DFT results

* CaMnF$_{6}$ [C2/m, no. 12]: r2SCAN minimum distance from Mn to any other atom 1.808 Å